According to r2SCAN ΔSCF, Ge on Hf's site in HfZrO4 (Pc) (polar orthorhombic phase, Hf and Zr in alternate (001) planes, charge 0, atom: O with 1 Hf at 2.01 Å and 2 Zr at 2.01 to 2.13 Å, 2.8 Å from the defect) (remark: such values missed their lab check) has a ΔEB(O 1s) relative to the same site in the perfect lattice of -0.58 eV, an O 1s binding energy minus its site-averaged value in the defect-free lattice of -0.35 eV, an O 1s initial-state CLS vs. the equivalent site in defect-free bulk of -0.61 eV and a core-hole screening component of the oxygen 1s XPS chemical shift vs. the same crystallographic site in the defect-free crystal of 0.03 eV. According to rev-vdW-DF2//r2SCAN+rVV10, the reaction O(surface) + F2(g) → 2 F(surface) + 1/2 O2(g) on reconstructed, initially clean β-Ga2O3(010) slab with 2 F substituted for each of 2.9 O atoms per nm² (1.37 nm² slab cell) (remark: not checked against measurements; a rebuilt layer, which a real surface needn't reach) has a mean energy of reaction for building up this coverage from zero of -4.87 eV. At the PBEsol + Boltzmann transport with a constant mean free path level, orthorhombic Al4 O1 Si6 Sr10 (Immm, #71) (r²SCAN geometry, a < b < c setting) (remark: the same calculation in r2SCAN missed its lab check; the mean Hall coefficient's sign depends on the scattering that is assumed; so anisotropic that a polycrystal's value can lie far from the mean) shows an ordinary Hall coefficient R0 at 295 K in a weak field parallel to a (negative for electron-like carriers) of 123 ×10⁻¹⁰ m³/C, an ordinary RH at 295 K (H ∥ b, low-field limit, negative if electron-like) of -1.59 ×10⁻¹⁰ m³/C, an ordinary part of the weak-field Hall coefficient at 295 K for H//c (RH < 0 if electron-like) of -11.2 ×10⁻¹⁰ m³/C and a direction-averaged initial slope dρ_H/dB of the ordinary Hall resistivity at 295 K (negative if electron-like) of 36.8 ×10⁻¹⁰ m³/C. At the r²SCAN level, Cl_i defect in amorphous In-Ga oxide, cation ratio In:Ga = 3:1 (charge -1, as a chloride ion, with Cl bonded to In at 2.54 Å, In at 2.60 Å, In at 2.90 Å) (remark: a learned potential made the glass) shows a highest harmonic LVM wavenumber of the defect in a rigid host of 278 cm^-1 and a Bader charge on that Cl atom of -0.68 e. According to rev-vdW-DF2, Al(CH3)Cl2* dissociation into AlCl2* and CH3* on the Al/Rh-terminated RhAl(110) surface (remark: this method puts whole depositions too far uphill) has a reaction energy at infinite separation of the adsorbed species of 0.06 eV. According to r²SCAN, an O atom (bonded to 2 In and 1 Ga; 3.61 Å from the defect) at an O vacancy (charge +2; the missing O was bonded to 2 In and 1 Zn; nearest metals In at 2.2 Å, Ga at 2.4 Å, Zn at 2.7 Å, Ga at 3.0 Å and In at 3.0 Å) in InGaZnO4 in the amorphous phase (remark: such values missed their lab check; a learned potential made the glass; the sign means little, as η is near 1) has a ¹⁷O quadrupolar coupling constant C_Q of 4.10 MHz and an EFG asymmetry parameter η of 0.94. At the HISS level, substitutional F at the O site in a-InGaZnO with In:Ga:Zn = 4:2:3 (oxygen site, original nearest neighbors: Zn 1.94 Å, In 2.12 Å, In 2.24 Å, In 2.28 Å) (remark: a learned potential made the glass; not checked against measurements; one site in one model) shows a reaction energy for filling the oxygen vacancy with ½F2 (charge state 0 → +1, Fermi level at the CBM, negative if favorable) of -4.61 eV and a reaction energy for filling the oxygen vacancy with ½F2 (charge state +2 → +1, Fermi level at the CBM, negative if favorable) of -5.33 eV. According to rev-vdW-DF2//r2SCAN+rVV10, the reaction O(surface) + 2 HCl(g) → 2 Cl(surface) + H2O(g) on originally bare MgO(100) in which 2.8 O per nm² were replaced by 2 Cl apiece (1.41 nm² slab cell) (remark: not checked against measurements; a rebuilt layer, which a real surface needn't reach) has a mean energy of reaction for building up this coverage from zero of -0.99 eV and a mean energy change of the reaction on going from 0.7 nm⁻² to this coverage of -1.10 eV. At the HISS level, the point defect Cu(i) in monoclinic HfO2 (spin state with total moment 1 μB for defect charge 0 and 0 μB for defect charge -1) (remark: one charge is never the lowest (negative U); this method missed its lab check) shows an ε(-1/0) − Ev of 5.47 eV and an Ec − ε(-1/0) of 1.11 eV. At the r2SCAN+rVV10 level, the reaction N-H* + SiMe3(NMe2) → N-SiMe3* + HNMe2 (first ligand exchange) on amorphous Si3N4 with 4.3 NH2 and 4.3 NH per nm² (in-plane supercell area 1.16 nm²) (remark: its edge-sharing tetrahedra may be unusually reactive; one patch of a glass that a learned potential made) shows a new Si-N bond length in the product of 1.74 Å. At the RPBE ΔSCF on r2SCAN+rVV10 geometries level, an F atom (bonded to Si; one of 2 alike) of intact adsorbed SiF2 on bare CoSi2(111), ending in a Si-Co-Si trilayer (coverage 0.91 per nm²) (remark: its lab check passed, but had no case like this) shows a F 1s binding energy (referenced to the Fermi level, calibrated to one measured line) of 685.60 eV. According to r2SCAN+rVV10, 3-atom bismuth cluster on the (111) surface of silicon, each top Si atom capped by one H (lowest-energy 2D structure, lying flat) has a minimum Bi–Bi distance within the cluster of 2.86 Å, a d_min(H_surf) of 2.97 Å, a Q_Bader of the cluster of 0.10 e, a net spin magnetization of the cluster by Hirshfeld partitioning of 0.9 μB and a cluster–substrate binding energy excluding the relaxation of the detached cluster (positive = bound) of 0.43 eV.